At the LDA on rescaled PBEsol geometries level, the step along [1-210] (that of faces tilted towards (10-10)) on the (10-11) surface of Ru [P63/mmc] (unreconstructed, terrace ending in a close pair of planes, one layer high, from the vicinal (30-32) surface with terraces 13.4 Å wide, lowest-energy edge termination in PBEsol, whose least coordinated atom is Ru with 8 neighbours) (remark: such dipoles came out smaller than the few measured ones) shows a step-edge dipole p<sub>step</sub> per unit cell along the step (positive if the work function drops) of 0.052 D. According to binary-encounter-Bethe (BEB) theory on Hartree-Fock orbitals with an ωB97M-V threshold, gaseous CF3OO (name: trifluoromethylperoxyl radical) has a peak electron-impact total ionization cross section (TICS) of 6.46 Å². According to optB88-vdW//rev-vdW-DF2, the reaction 21/10 [AlCl3]2(g) + TiI4(g) + 7/2 H2(g) → TiAl(s) + 14/5 AlCl2I(g) + 2/5 AlI3(g) + 7 HCl(g) (remark: this method missed its lab check, putting depositions too far uphill) has a reaction energy (electronic) of 10.38 eV, a reaction free energy at 200 °C with each gas at 1 bar of 7.50 eV, a reaction free energy at 300 °C with each gas at 1 bar of 6.92 eV and a reaction free energy at 400 °C with each gas at 1 bar of 6.36 eV. According to r²SCAN+rVV10, the reaction B-N + H2 → B-H + H-N of one molecule with one B-N bond in amorphous sp²-bonded BN (at one 1.44 Å bond picked as typical, with the attacked B bonded to 3 N, and the leaving N to 3 B at angles of 110° and 119° to the bond, before the molecule comes) (remark: the glass is a bond-switching model) has a q<sub>Bader</sub>(attacked B) of 2.26 e and a net atomic charge of the leaving N from Bader analysis of -2.26 e. At the transition-state theory on CCSD(T)//PBE0-D3(BJ) level, the gas-phase reaction GeMe3(OEt) → GeMe3(OH) + C2H4 (remark: not checked against measurements) shows a log10(k∞/s⁻¹) at 200 °C of -16.1, a log10(k∞/s⁻¹) at 300 °C of -10.8 and a log10(k∞/s⁻¹) at 400 °C of -7.1. According to HSE06, an O vacancy in amorphous In-Ga-Zn oxide (In:Ga:Zn = 1:3:6) (154-atom sample no. 6) (remark: a learned potential made the glass; not checked against measurements; corrected for the glass's own relaxation) has a long-range diffusion barrier relative to the most stable site, q = +2 of 1.33 eV. According to PBEsol on r²SCAN geometries, Si substituting for In at an IDB*-type inversion domain boundary on (10-10) in indium mononitride [P6<sub>3</sub>mc] (charge state +1) (remark: not checked against measurements) has a segregation energy at the site closest to the fault plane (negative = bound) of -0.044 eV and a ΔE<sub>seg</sub> (most favorable site near the fault, negative = segregation favored) of -0.209 eV. According to PBEsol, the edge dislocation with Burgers vector 1/2⟨110⟩ in platinum [Fm-3m] (1/2⟨110⟩(111) slip system, dislocation line along ⟨112⟩, dipole array with a core–core distance of 25 Å) (remark: not checked against measurements) has a dislocation line energy (core + elastic) of 0.837 eV/Å, a prelogarithmic factor Kb²/4π of 0.450 eV/Å and a dislocation excess volume per unit length of 3.9 Å³/Å. At the RPBE level, O in an interstitial position (O<sub>i</sub>) in copper dialuminide [I4/mcm] (remark: not checked against measurements) shows a formation energy above that of the most favorable O site, at the Cu-rich extreme where the formation energy of a native defect falls to zero of 0.00 eV, a formation energy above that of the most favorable O site, at the Al-rich extreme where the formation energy of a native defect falls to zero of 0.00 eV and a formation energy above that of the most favorable O site, for chemical potentials at the middle of their allowed range of 0.00 eV. At the r²SCAN level, interstitial H in a stack of monoclinic HfO2(010) between TiN(001) electrodes with 7.5 more O per nm² (6.6 Å from the electrode's outer plane at interface 1, in the monoclinic HfO2, 9.4×10¹³ per cm²) (remark: one site in one model) shows a charge state of the defect when the electrode sets the Fermi level of 1 e, a ΔN<sub>Bader</sub> of the electrode due to the defect (positive for electrons gained) of 0.36, an atoms-in-molecules (AIM) net charge on the hydrogen atom of 0.58 e and a nearest-neighbour distance of the H atom (H–O) of 0.970 Å. At the r²SCAN+rVV10 level, one NH3 molecule in carbon-doped oxide (SiCOH) with one CH3 per Si (amorphous Si<sub>22</sub>C<sub>22</sub>O<sub>33</sub>H<sub>66</sub> model) (static geometry at the minimum-energy site of one simulation cell, centre 2.37 Å from the closest atom of the guest-free glass, closest contact H···O = 2.27 Å) (remark: the glass is a bond-switching model) shows a net Bader charge on the molecule of 0.00 e, a maximum intramolecular bond distance of 1.021 Å, a largest shift in position of a host atom of 0.42 Å and a distortion energy of the glass matrix of 0.04 eV. According to ωB97M-V without VV10//ωB97X-D3(BJ), gaseous PMe2(NCO) (name: (isocyanato)dimethylphosphine) has a permanent dipole moment of 3.00 D. According to RPBE//r²SCAN+rVV10, the reaction MoCp2H2 → MoH2(C5H5)* + C5H5* (MoCp2H2 = bis(cyclopentadienyl)dihydridomolybdenum) on bare TiSi<sub>2</sub>(001) in the C54 phase (A = 1.57 nm² per cell) (remark: r2SCAN+rVV10 missed its lab check on barriers; a higher saddle may lie on the way; other bonds change too; the adsorbed molecule has a nearly broken bond; the slab has a lower form) has an activation energy from the adsorbed state of 0.97 eV. According to transition-state theory on rev-vdW-DF2//r²SCAN+rVV10, the reaction O-H* + O-HfCl3* → (O)2HfCl2* + HCl (later ligand exchange; following O-H* + HfCl4 → O-HfCl3* + HCl; the grafted Hf is bonded to two O and one OH of the surface) on hydroxylated monoclinic ZrO<sub>2</sub>(-111) with 4.5 bridging OH/nm² (A = 1.33 nm² per surface cell) (remark: r2SCAN+rVV10 missed its lab check on barriers; the products lie above the transition state; the saddle may be that of another motion) has a decadic logarithm of the kinetic constant for passing over the barrier, k in s⁻¹, at 100 °C of -5.7, a decadic logarithm of the kinetic constant for passing over the barrier, k in s⁻¹, at 200 °C of -1.6, a decadic logarithm of the kinetic constant for passing over the barrier, k in s⁻¹, at 300 °C of 1.1 and a decadic logarithm of the kinetic constant for passing over the barrier, k in s⁻¹, at 400 °C of 3.0. At the r²SCAN+rVV10 level, Si-substituted rutile TiO<sub>2</sub> (1 Si_Ti per 8-f.u. cell) ((110)-oriented film under 0% biaxial strain, space group C2/m) (remark: not checked against measurements; for one orientation of the dopants) shows a ⟨Ti–X⟩ bond length of 1.944 Å, a minimum Ti bond distance d<sub>min</sub> of 1.873 Å, an ECN of Ti of 5.8, a maximum displacement of titanium atoms from their ideal sites of 0.15 Å, a ⟨Si–X⟩ bond length of 1.807 Å and a minimum Si bond distance d<sub>min</sub> of 1.780 Å. According to r²SCAN+rVV10, a free-standing (010) slab of polar orthorhombic (Pca21) HfO<sub>2</sub> with 6 cation layers (polar axis ∥ c, uncapped, with in-plane lattice relaxation, areas quoted as cut) (remark: this method missed its lab check) has a percentage change from bulk in the separation of cation layers 1 and 2 (labelled from the surface inwards, mean of upper and lower faces) of -3.5 %, a percentage change from bulk in the separation of cation layers 2 and 3 (labelled from the surface inwards, mean of upper and lower faces) of 0.2 % and a percentage change from bulk in the separation of cation layers 3 and 4 (labelled from the surface inwards, mean of upper and lower faces) of -0.7 %.